Calculated properties

Formula, Space group, System, Functional, Remark, "Log10 of the equilibrium pairing constant (the pairs' concentration over the product of the lone atoms', all per host atom, in dilute solution at 100 °C)", "Log10 of the equilibrium pairing constant (the pairs' concentration over the product of the lone atoms', all per host atom, in dilute solution at 400 °C)"
Cu, Fm-3m, "In-Pt pair (In on Cu's site and Pt on Cu's site), 108-site supercell", DFT-r2SCAN, "not checked against measurements; only an order of magnitude, with no vibrational entropy", 1.9, 1.8